Relaxed structures from a DFT study of Co on Si's site at the Lomer edge dislocation in Si (Fd-3m)

They can include metastable forms and reference structures, such as a clean host or a free molecule. Learned potentials proposed many of the starting structures, and made any amorphous part.

The defect in the dipole's cell (CoSi559, charge +1), relaxed in r2SCAN:
560
Lattice="19.118 -19.3038 -1.9265 19.1181 19.3038 1.9234 0 0 15.3992" pbc="T T T"
Si 19.148 -17.243 -0.002
Si 21.183 -15.866 -0.002
Si 17.319 -15.844 -0.002
Si 15.882 -11.68 -0.002
Si 19.617 -11.741 -0.002
Si 23.463 -11.734 -0.003
Si 12.094 -11.588 -0.001
Si 25.447 -10.372 -0.002
Si 10.189 -10.284 -0.001
Si 14.022 -10.318 -0.001
Si 17.774 -10.319 -0.002
Si 21.545 -10.347 -0.003
Si 8.273 -6.462 0
Si 12.115 -6.465 -0.001
Si 15.819 -6.318 -0.001
Si 19.531 -6.194 -0.002
Si 23.399 -6.167 -0.004
Si 27.356 -6.04 -0.003
Si 31.28 -6.042 -0.003
Si 10.195 -5.231 0
Si 6.491 -5.012 0
Si 13.9 -5.019 -0.001
Si 17.576 -4.822 -0.001
Si 21.4 -4.806 -0.002
Si 25.296 -4.743 -0.003
Si 33.339 -4.744 -0.003
Si 29.319 -4.579 -0.004
Si 9.007 -1.236 0
Si 11.391 -1.238 0.001
Si 5.408 -0.759 0.001
Si 14.992 -0.761 0.001
Si 1.533 -0.704 0.002
Si 18.871 -0.705 0.005
Si 22.754 -0.655 0.012
Si 35.896 -0.665 -0.001
Si 31.965 -0.559 -0.002
Si 26.702 -0.515 0.031
Si 18.836 -18.591 1.923
Si 17.552 -14.489 1.92
Si 21.379 -14.496 1.921
Si 19.512 -13.111 1.921
Si 23.386 -13.137 1.922
Si 15.802 -12.993 1.92
Si 10.192 -9.002 1.923
Si 14.032 -9.026 1.92
Si 17.777 -8.984 1.923
Si 21.548 -8.955 1.922
Si 25.449 -8.936 1.922
Si 29.315 -8.931 1.923
Si 8.262 -7.735 1.925
Si 12.124 -7.741 1.923
Si 15.88 -7.635 1.923
Si 19.625 -7.562 1.923
Si 23.471 -7.569 1.922
Si 27.378 -7.488 1.923
Si 10.196 -3.986 1.925
Si 6.585 -3.712 1.925
Si 13.809 -3.717 1.924
Si 17.392 -3.464 1.923
Si 21.224 -3.436 1.923
Si 25.171 -3.35 1.922
Si 33.465 -3.349 1.923
Si 29.323 -3.123 1.923
Si 8.509 -2.469 1.924
Si 11.887 -2.473 1.925
Si 4.985 -2.092 1.925
Si 15.41 -2.097 1.924
Si 19.206 -2.059 1.924
Si 23.072 -2.025 1.924
Si 35.565 -2.021 1.922
Si 27.072 -1.915 1.923
Si 31.568 -1.906 1.923
Si 7.935 1.9 1.924
Si 12.472 1.898 1.924
Si 3.916 2.027 1.925
Si 16.508 2.026 1.924
Si 20.438 2.067 1.924
Si 24.382 2.132 1.925
Co 27.089 2.088 1.915
Si 34.416 2.106 1.922
Si 30.826 2.53 1.921
Si 10.201 3.113 1.924
Si 6.032 3.345 1.924
Si 14.378 3.343 1.925
Si 18.368 3.439 1.924
Si 22.278 3.488 1.925
Si 28.748 3.626 1.921
Si 32.8 3.736 1.922
Si 25.908 3.946 1.924
Si 8.257 7.482 1.924
Si 12.135 7.48 1.924
Si 16.045 7.568 1.925
Si 19.887 7.567 1.924
Si 23.609 7.651 1.923
Si 27.372 7.764 1.923
Si 10.196 8.923 1.924
Si 14.062 8.931 1.924
Si 17.959 8.958 1.924
Si 21.717 9.004 1.923
Si 25.455 9.032 1.923
Si 23.681 13.006 1.923
Si 16.114 13.135 1.924
Si 19.976 13.115 1.924
Si 18.111 14.501 1.924
Si 21.926 14.496 1.924
Si 28.162 1.303 3.742
Si 29.191 5.099 3.743
Si 19.188 -17.247 3.847
Si 21.206 -15.865 3.847
Si 17.376 -15.843 3.847
Si 15.878 -11.684 3.845
Si 19.615 -11.742 3.845
Si 23.462 -11.734 3.847
Si 12.069 -11.622 3.805
Si 25.446 -10.372 3.847
Si 14.003 -10.341 3.825
Si 17.77 -10.321 3.847
Si 21.543 -10.348 3.846
Si 12.115 -6.467 3.848
Si 15.819 -6.319 3.848
Si 19.531 -6.194 3.848
Si 23.399 -6.167 3.849
Si 27.356 -6.04 3.848
Si 31.28 -6.042 3.848
Si 10.196 -5.231 3.85
Si 13.9 -5.02 3.848
Si 17.576 -4.823 3.848
Si 21.4 -4.806 3.848
Si 25.296 -4.743 3.848
Si 33.339 -4.744 3.849
Si 29.319 -4.58 3.849
Si 9.007 -1.236 3.849
Si 11.391 -1.238 3.849
Si 5.407 -0.758 3.849
Si 14.992 -0.761 3.846
Si 1.532 -0.703 3.848
Si 18.869 -0.707 3.844
Si 22.752 -0.657 3.836
Si 35.894 -0.665 3.845
Si 31.962 -0.558 3.847
Si 26.7 -0.515 3.815
Si 7.544 0.549 3.849
Si 12.854 0.547 3.849
Si 3.596 0.672 3.85
Si 16.805 0.669 3.848
Si 20.69 0.709 3.849
Si 34.079 0.76 3.849
Si 30.52 1.239 3.84
Si 10.197 4.572 3.849
Si 6.163 4.742 3.849
Si 14.231 4.739 3.848
Si 18.132 4.805 3.847
Si 32.989 5.024 3.842
Si 8.23 6.034 3.849
Si 12.163 6.032 3.848
Si 16.123 6.165 3.848
Si 19.991 6.196 3.845
Si 31.131 6.372 3.795
Si 17.96 10.348 3.85
Si 14.062 10.366 3.849
Si 16.04 11.733 3.849
Si 23.611 11.695 3.849
Si 12.134 11.815 3.849
Si 19.877 11.75 3.85
Si 18.291 15.87 3.849
Si 22.117 15.851 3.849
Si 20.305 17.255 3.849
Si 10.201 -10.273 3.854
Si 8.274 -6.463 3.851
Si 6.492 -5.013 3.85
Si 24.581 0.764 3.856
Si 21.955 4.819 3.851
Si 25.608 5.107 3.902
Si 23.66 6.355 3.856
Si 27.407 6.517 3.867
Si 21.724 10.334 3.851
Si 25.455 10.31 3.85
Si 27.613 2.459 5.736
Si 18.843 -18.59 5.773
Si 17.571 -14.486 5.772
Si 21.388 -14.495 5.772
Si 19.524 -13.106 5.773
Si 23.391 -13.135 5.772
Si 15.817 -12.994 5.772
Si 10.199 -8.999 5.779
Si 14.023 -9.043 5.756
Si 17.776 -8.986 5.772
Si 21.547 -8.956 5.772
Si 25.448 -8.937 5.772
Si 29.315 -8.932 5.773
Si 8.265 -7.738 5.776
Si 12.129 -7.739 5.776
Si 15.872 -7.646 5.765
Si 19.623 -7.563 5.772
Si 23.469 -7.571 5.772
Si 27.378 -7.488 5.773
Si 10.198 -3.986 5.774
Si 6.586 -3.711 5.774
Si 13.811 -3.716 5.772
Si 17.393 -3.465 5.773
Si 21.229 -3.428 5.768
Si 25.184 -3.325 5.757
Si 33.466 -3.345 5.773
Si 29.329 -3.115 5.773
Si 8.51 -2.47 5.774
Si 11.888 -2.472 5.774
Si 4.986 -2.091 5.775
Si 15.411 -2.095 5.772
Si 19.206 -2.054 5.772
Si 23.077 -2.009 5.767
Si 35.565 -2.017 5.771
Si 27.097 -1.877 5.768
Si 31.57 -1.901 5.775
Si 7.937 1.899 5.774
Si 12.456 1.896 5.773
Si 3.931 2.025 5.774
Si 16.462 2.021 5.773
Si 20.32 2.051 5.772
Si 24.118 2.101 5.774
Si 34.508 2.097 5.771
Si 30.985 2.486 5.765
Si 10.196 3.111 5.773
Si 6.04 3.345 5.774
Si 14.353 3.342 5.774
Si 18.303 3.436 5.773
Si 22.129 3.458 5.775
Si 25.708 3.728 5.772
Si 32.913 3.722 5.767
Si 29.287 3.993 5.752
Si 8.257 7.481 5.774
Si 12.135 7.48 5.774
Si 16.046 7.567 5.773
Si 19.889 7.563 5.773
Si 23.612 7.648 5.789
Si 27.389 7.781 5.792
Si 10.196 8.922 5.774
Si 14.063 8.93 5.773
Si 17.962 8.955 5.773
Si 21.719 9.001 5.778
Si 25.456 9.028 5.776
Si 23.681 13.005 5.775
Si 16.114 13.135 5.775
Si 19.976 13.116 5.775
Si 18.111 14.501 5.775
Si 21.927 14.496 5.775
Si 19.193 -17.247 7.698
Si 21.21 -15.864 7.698
Si 17.383 -15.841 7.697
Si 15.886 -11.682 7.698
Si 19.622 -11.739 7.699
Si 23.465 -11.733 7.698
Si 12.11 -11.57 7.699
Si 25.447 -10.37 7.698
Si 10.193 -10.286 7.699
Si 14.035 -10.306 7.699
Si 17.777 -10.319 7.699
Si 21.548 -10.344 7.699
Si 8.277 -6.462 7.699
Si 12.122 -6.463 7.698
Si 15.812 -6.333 7.698
Si 19.533 -6.193 7.696
Si 23.403 -6.158 7.691
Si 27.356 -6.038 7.696
Si 31.28 -6.041 7.697
Si 10.199 -5.231 7.699
Si 6.493 -5.013 7.699
Si 13.904 -5.016 7.698
Si 17.57 -4.831 7.697
Si 21.4 -4.801 7.694
Si 25.303 -4.729 7.69
Si 33.339 -4.743 7.698
Si 29.318 -4.578 7.698
Si 9.006 -1.237 7.699
Si 11.389 -1.24 7.699
Si 5.41 -0.759 7.699
Si 14.983 -0.764 7.698
Si 1.536 -0.704 7.699
Si 18.854 -0.712 7.698
Si 22.73 -0.664 7.696
Si 35.9 -0.665 7.697
Si 26.67 -0.548 7.697
Si 31.96 -0.545 7.696
Si 7.545 0.549 7.699
Si 12.848 0.547 7.699
Si 3.6 0.673 7.699
Si 16.792 0.668 7.698
Si 20.664 0.709 7.698
Si 24.54 0.767 7.699
Si 34.091 0.767 7.697
Si 28.122 1.239 7.687
Si 30.5 1.244 7.692
Si 10.196 4.572 7.699
Si 6.166 4.742 7.699
Si 14.224 4.739 7.699
Si 18.119 4.806 7.698
Si 21.932 4.817 7.699
Si 25.608 5.031 7.699
Si 33.008 5.021 7.694
Si 29.294 5.23 7.692
Si 8.231 6.034 7.699
Si 12.159 6.033 7.699
Si 16.116 6.166 7.699
Si 19.981 6.196 7.699
Si 23.679 6.316 7.699
Si 27.389 6.481 7.698
Si 31.217 6.46 7.689
Si 17.96 10.346 7.699
Si 21.724 10.332 7.703
Si 25.458 10.308 7.702
Si 14.063 10.365 7.699
Si 16.04 11.732 7.699
Si 19.877 11.749 7.7
Si 23.613 11.693 7.7
Si 12.134 11.815 7.699
Si 18.29 15.873 7.698
Si 22.116 15.853 7.698
Si 20.305 17.258 7.697
Si 18.844 -18.59 9.623
Si 17.57 -14.487 9.624
Si 21.388 -14.495 9.623
Si 19.523 -13.107 9.623
Si 23.391 -13.135 9.623
Si 15.817 -12.994 9.624
Si 10.2 -8.998 9.619
Si 14.025 -9.041 9.641
Si 17.778 -8.983 9.624
Si 21.551 -8.949 9.623
Si 25.449 -8.934 9.623
Si 29.315 -8.93 9.623
Si 8.265 -7.737 9.623
Si 12.13 -7.737 9.622
Si 15.874 -7.643 9.632
Si 19.626 -7.558 9.624
Si 23.475 -7.559 9.623
Si 27.378 -7.485 9.623
Si 10.197 -3.986 9.624
Si 6.585 -3.712 9.624
Si 13.809 -3.717 9.624
Si 17.388 -3.467 9.621
Si 21.221 -3.433 9.622
Si 25.171 -3.34 9.622
Si 33.465 -3.343 9.622
Si 29.322 -3.116 9.622
Si 8.509 -2.47 9.623
Si 11.887 -2.473 9.624
Si 4.986 -2.091 9.624
Si 15.407 -2.096 9.623
Si 19.2 -2.058 9.622
Si 23.065 -2.018 9.623
Si 35.567 -2.018 9.622
Si 27.072 -1.902 9.622
Si 31.568 -1.894 9.622
Si 7.938 1.899 9.624
Si 12.453 1.896 9.624
Si 3.934 2.025 9.624
Si 16.456 2.021 9.624
Si 20.313 2.052 9.623
Si 24.109 2.1 9.624
Si 34.515 2.1 9.621
Si 27.616 2.479 9.621
Si 30.995 2.477 9.621
Si 10.195 3.111 9.624
Si 6.041 3.345 9.624
Si 14.349 3.342 9.624
Si 18.297 3.437 9.624
Si 22.121 3.46 9.624
Si 25.701 3.728 9.622
Si 32.916 3.722 9.621
Si 29.303 3.989 9.622
Si 8.257 7.482 9.624
Si 12.134 7.48 9.624
Si 16.043 7.568 9.624
Si 19.884 7.564 9.624
Si 23.613 7.63 9.623
Si 27.379 7.756 9.623
Si 10.196 8.923 9.624
Si 14.061 8.931 9.624
Si 17.959 8.956 9.624
Si 21.723 8.991 9.623
Si 25.455 9.017 9.623
Si 23.682 13.007 9.623
Si 16.114 13.135 9.624
Si 19.975 13.117 9.623
Si 18.11 14.503 9.623
Si 21.926 14.497 9.623
Si 19.189 -17.248 11.549
Si 21.207 -15.865 11.548
Si 17.377 -15.843 11.548
Si 19.616 -11.741 11.548
Si 23.462 -11.734 11.548
Si 25.446 -10.371 11.547
Si 10.2 -10.273 11.544
Si 17.771 -10.32 11.549
Si 21.544 -10.345 11.546
Si 8.275 -6.462 11.548
Si 12.117 -6.466 11.55
Si 19.535 -6.19 11.55
Si 27.357 -6.037 11.548
Si 31.28 -6.04 11.547
Si 10.197 -5.231 11.549
Si 6.492 -5.013 11.549
Si 17.577 -4.82 11.55
Si 33.339 -4.742 11.546
Si 29.319 -4.577 11.547
Si 9.006 -1.237 11.549
Si 11.389 -1.24 11.549
Si 5.41 -0.759 11.55
Si 14.983 -0.763 11.549
Si 1.537 -0.705 11.55
Si 18.853 -0.713 11.548
Si 22.731 -0.665 11.55
Si 35.9 -0.665 11.547
Si 26.67 -0.548 11.547
Si 31.961 -0.545 11.548
Si 7.545 0.549 11.549
Si 12.848 0.547 11.549
Si 3.6 0.672 11.549
Si 16.792 0.669 11.549
Si 20.664 0.708 11.548
Si 24.54 0.767 11.548
Si 34.092 0.767 11.545
Si 30.501 1.244 11.55
Si 10.196 4.571 11.549
Si 6.166 4.742 11.549
Si 14.224 4.739 11.55
Si 18.119 4.806 11.55
Si 21.932 4.816 11.549
Si 25.608 5.031 11.546
Si 33.008 5.021 11.548
Si 8.231 6.034 11.549
Si 12.16 6.032 11.549
Si 16.116 6.166 11.55
Si 19.981 6.196 11.549
Si 23.679 6.315 11.547
Si 27.389 6.481 11.547
Si 17.96 10.347 11.55
Si 21.724 10.333 11.544
Si 25.458 10.308 11.544
Si 14.062 10.366 11.549
Si 16.041 11.732 11.549
Si 19.877 11.75 11.547
Si 23.613 11.694 11.546
Si 12.134 11.816 11.549
Si 18.291 15.872 11.548
Si 22.117 15.852 11.548
Si 20.306 17.257 11.548
Si 15.878 -11.683 11.55
Si 12.069 -11.621 11.592
Si 14.004 -10.34 11.572
Si 15.821 -6.316 11.551
Si 23.405 -6.157 11.553
Si 13.901 -5.018 11.55
Si 21.402 -4.799 11.551
Si 25.304 -4.728 11.554
Si 28.122 1.239 11.554
Si 29.294 5.229 11.552
Si 31.217 6.46 11.556
Si 18.837 -18.592 13.473
Si 17.552 -14.489 13.475
Si 21.379 -14.496 13.473
Si 19.512 -13.11 13.473
Si 23.386 -13.137 13.473
Si 15.802 -12.993 13.475
Si 10.192 -9.002 13.475
Si 14.032 -9.026 13.477
Si 17.777 -8.983 13.473
Si 21.548 -8.955 13.471
Si 25.449 -8.936 13.472
Si 29.315 -8.931 13.472
Si 8.262 -7.735 13.474
Si 12.124 -7.741 13.475
Si 15.88 -7.635 13.474
Si 19.625 -7.561 13.472
Si 23.47 -7.57 13.471
Si 27.378 -7.488 13.472
Si 10.197 -3.985 13.474
Si 6.585 -3.712 13.474
Si 13.81 -3.716 13.475
Si 17.395 -3.46 13.475
Si 21.231 -3.426 13.478
Si 25.185 -3.324 13.487
Si 33.467 -3.346 13.471
Si 29.329 -3.115 13.472
Si 8.509 -2.469 13.474
Si 11.887 -2.472 13.475
Si 4.985 -2.091 13.475
Si 15.41 -2.094 13.474
Si 19.208 -2.051 13.477
Si 23.078 -2.008 13.48
Si 35.566 -2.018 13.472
Si 27.098 -1.876 13.477
Si 31.57 -1.901 13.469
Si 7.938 1.899 13.474
Si 12.456 1.896 13.475
Si 3.932 2.025 13.475
Si 16.462 2.021 13.475
Si 20.321 2.051 13.475
Si 24.119 2.1 13.474
Si 34.509 2.097 13.472
Si 27.614 2.459 13.505
Si 30.987 2.486 13.475
Si 10.196 3.111 13.475
Si 6.04 3.345 13.474
Si 14.353 3.341 13.475
Si 18.304 3.436 13.475
Si 22.13 3.458 13.473
Si 25.709 3.728 13.473
Si 32.914 3.722 13.475
Si 29.289 3.993 13.493
Si 8.256 7.482 13.474
Si 12.135 7.48 13.474
Si 16.046 7.567 13.475
Si 19.889 7.563 13.475
Si 23.612 7.648 13.457
Si 27.389 7.781 13.453
Si 10.196 8.923 13.474
Si 14.063 8.93 13.475
Si 17.962 8.955 13.476
Si 21.72 9.001 13.469
Si 25.456 9.028 13.47
Si 23.681 13.006 13.472
Si 16.114 13.136 13.473
Si 19.976 13.116 13.473
Si 18.111 14.503 13.473
Si 21.927 14.497 13.473
Si 25.608 5.106 15.344
Si 7.544 0.549 15.399
Si 12.855 0.547 15.399
Si 3.597 0.672 15.399
Si 16.806 0.668 15.399
Si 20.692 0.71 15.399
Si 24.585 0.765 15.393
Si 34.081 0.76 15.394
Si 30.526 1.24 15.401
Si 10.197 4.572 15.399
Si 6.163 4.742 15.399
Si 14.231 4.739 15.4
Si 18.132 4.805 15.401
Si 21.954 4.819 15.397
Si 32.989 5.024 15.4
Si 8.23 6.034 15.399
Si 12.163 6.032 15.4
Si 16.123 6.164 15.401
Si 19.991 6.196 15.403
Si 23.661 6.354 15.39
Si 31.132 6.373 15.449
Si 27.407 6.516 15.378
Si 17.96 10.348 15.398
Si 21.724 10.334 15.395
Si 25.455 10.31 15.396
Si 14.062 10.366 15.399
Si 16.04 11.733 15.398
Si 23.612 11.695 15.397
Si 12.134 11.815 15.398
Si 19.877 11.75 15.397
Si 18.29 15.872 15.399
Si 22.116 15.852 15.399
Si 20.305 17.257 15.398
Si 28.168 1.3 15.496
Si 29.192 5.1 15.501
